BN (F-43m), S on N's site next to interstitial H, charge +1, spin 1/2, about Cs symmetry, nucleus: N with 1 H at 1.03 Å and 3 B at 1.53 to 1.54 Å, 2.37 Å from the atom with the most spin
functional: r²SCAN on HSE06 geometries
remark: this charge is never the stable one; in a test radical the isotropic part was over 25% off the all-electron value
isotropic ¹⁴N hyperfine coupling a: 53.9 MHz
axial ¹⁴N hyperfine coupling b (A∥ = a + 2b): 10.9 MHz

wurtzite GaN, Nb_Ga center, charge 0, spin 1, about C3v symmetry, nucleus: N with 3 Ga at 1.93 to 1.94 Å and 1 Nb at 2.07 Å, 2.07 Å from the atom with the most spin, mean of 3 alike
functional: r²SCAN on HSE06 geometries
remark: in a test radical the isotropic part was over 25% off the all-electron value
isotropic ¹⁴N hyperfine coupling a: -0.63 MHz
axial ¹⁴N hyperfine coupling b (A∥ = a + 2b): 0.61 MHz

2H-AlN, O_N-Hf_Al pair, charge -1, spin 1/2, about Cs symmetry, nucleus: N with 3 Al at 1.86 to 1.89 Å and 1 Hf at 2.09 Å, 2.09 Å from the atom with the most spin, mean of 2 alike
functional: r²SCAN on HSE06 geometries
remark: in a test radical the isotropic part was over 25% off the all-electron value
isotropic ¹⁴N hyperfine coupling a: 3.18 MHz
axial ¹⁴N hyperfine coupling b (A∥ = a + 2b): 1.30 MHz

β-Si3N4 (P63/m), vanadium (V, which isn't a vacancy) on Si's site, charge 0, spin 1/2, about Cs symmetry, nucleus: N with 2 Si at 1.71 to 1.72 Å and 1 V at 1.84 Å, 1.84 Å from the atom with the most spin, mean of 3 alike
functional: DD-PBE0 on HSE06 geometries
isotropic ¹⁴N hyperfine coupling a: -6.44 MHz
axial ¹⁴N hyperfine coupling b (A∥ = a + 2b): -1.32 MHz
quadrupole coupling eQVzz/h of ¹⁴N: 0.85 MHz
net spin on the atom (in its Voronoi cell): -0.012 electrons